Calculated properties

crystal; space group; system; theory; remark; result
triclinic Pr5Si2O8(SeO3)3F; P-1; N incorporated on the O sublattice, 2i site at (0.36, 0.67, 0.09); r2SCAN with HSE06 band edges; -; "unpaired-electron count n_unp at a net charge of +1 0.00; unpaired-electron count n_unp at a net charge of 0 1; unpaired-electron count n_unp at a net charge of -1 0.00"
triclinic ordered GeSe0.75S0.25; P-1; Zr incorporated on the Ge sublattice, Wyckoff position 2i (0.24, 0.62, 0.62), at the chemical potential limit that most favours the defect; r2SCAN+rVV10 with HSE06 band edges; further charges may be stable; "energy of formation for net charge +2 with the electron chemical potential at the VBM 1.10 eV; energy of formation for net charge +1 with the electron chemical potential at the VBM 1.65 eV"
hexagonal CuAuGa2O4; P-6m2; interstitial H atom; r2SCAN with HSE06 band edges; -; "unpaired-electron count n_unp at a net charge of +1 0.00; unpaired-electron count n_unp at a net charge of 0 1"
(20-1) monoclinic Cs2GeSe3 surface; C2/m; terminated by Cs over Se, from the bulk band edges; DFT-HSE06; -; electron affinity (EA) 2.05 eV
(111) triclinic Na2SO4·8H2O surface; P-1; terminated by a half-occupied layer of O2H2 over NaH2, from the bulk band edges; DFT-HSE06; -; electron affinity (EA) 1.02 eV
tetragonal CaCrO4 (calcium chromate(VI)); I4_1/amd; (101)-oriented surface, terminated by O over Cr, O and 2 O; DFT-r2SCAN; -; "occupied surface-state level above the bulk VBM 0.79 eV; average surface stress (f_xx + f_yy)/2 (positive in tension) 0.6 N/m"
In2VTe4; P-3m1; -; DFT-HSE06; -; calculated monolayer bandgap E_g 1.35 eV
(001) tetragonal Y4ScRh5 surface; P4/mmm; terminated by a half-occupied layer of Y over Rh, Y, Rh, Y, Rh and Sc; DFT-r2SCAN; -; electron work function 2.27 eV
CuPt-ordered InAs0.5P0.5; -; P antisite on the As site, Δμ at the growth limit of lowest defect ΔH_f; r2SCAN+rVV10 with HSE06 band edges; -; formation energy for E_F in the middle of the band gap 0.14 eV
tetragonal Ga2TeS4; I4/m; O incorporated on the S sublattice, Δμ at the growth limit of lowest defect ΔH_f; r2SCAN+rVV10 with HSE06 band edges; further charges may be stable; "energy of formation for net charge +1 with the electron chemical potential at the VBM 0.95 eV; energy of formation for net charge 0 with the electron chemical potential at the VBM 0.99 eV"
(100) tetragonal TiNb5Ir2 surface; P-4m2; terminated by Nb over Nb2Ir; DFT-r2SCAN; -; electron work function 3.79 eV
orthorhombic MgPt3O6; Cmmm; Mg vacancy; DFT-HSE06; further charges may be stable; "(0/-1) defect level above the top of the valence band 0.06 eV; (0/-1) defect level below the bottom of the conduction band 1.28 eV; (-1/-2) defect level above the top of the valence band 0.23 eV; (-1/-2) defect level below the bottom of the conduction band 1.10 eV"